Calculated properties

Formula & System & Theory & Remark & Log10 of the rate of crossing the barrier in s⁻¹ (from the gas at 1 Torr, per free site, 25 °C) & Log10 of the rate of crossing the barrier in s⁻¹ (from the gas at 1 Torr, per free site, 250 °C) & Log10 of the rate of crossing the barrier in s⁻¹ (from the gas at 1 Torr, per free site, 600 °C) & Log10 of the rate constant of crossing the barrier in s⁻¹ (from the adsorbed state, 25 °C) & Log10 of the rate constant of crossing the barrier in s⁻¹ (from the adsorbed state, 250 °C) & Log10 of the rate constant of crossing the barrier in s⁻¹ (from the adsorbed state, 600 °C) \\
\hline
Ge(100)-(2×1):H with one H per dimer atom & etch step (*Ge)GeF3 + HF(g) → *GeH + GeF4(g) (HF breaking the last Ge-Ge back bond; once the site has reacted with 2 HF), 1.28 nm² cell & transition-state theory on HSE06-D3(BJ)//r²SCAN+rVV10 with a ωB97M-V cluster correction & r2SCAN+rVV10 missed its lab check on barriers; a lower path may exist & -29.9 & -15.9 & -8.3 & -25.6 & -9.3 & -0.7 \\